| Formula | System | Theory | Remark | I 3d5/2 BE shift, initial-state part (adsorbate-free surface WF added, reference: I bonded to Si in gas-phase SiI4) [eV] |
|---|---|---|---|---|
| clean (010)-oriented NiSi surface (Pnma convention, b shorter than a and c) | I atom (bonded to Si) of intact adsorbed SiI4, coverage 0.89 × 10¹⁴ cm⁻² | r2SCAN ΔSCF on r2SCAN+rVV10 geometries | not checked against measurements; the thin slab distorts; the surface is metastable, as it has a lower form; partly dissociated, with a bond stretched by over 18%; at best metastable, as a reacted form is lower | 0.05 |